Computed values

We ran r²SCAN on HfTi2Rh4In (C2/m) (remark: doubtful: the cell and its end members may not have kept one structure) and found that its enthalpy of mixing ΔH<sub>mix</sub> from the R-3m end members Hf<sub>3</sub>Rh<sub>4</sub>In and Ti<sub>3</sub>Rh<sub>4</sub>In is 21.87 meV atom⁻¹.
When HfTi5Rh8In2 (P2/m) is calculated with PET-OMAD-S (machine-learned potential) (remark: doubtful: the cell and its end members may not have kept one structure), the enthalpy of mixing ΔH<sub>mix</sub> from the R-3m end members Hf<sub>3</sub>Rh<sub>4</sub>In and Ti<sub>3</sub>Rh<sub>4</sub>In is 4.076 meV atom⁻¹.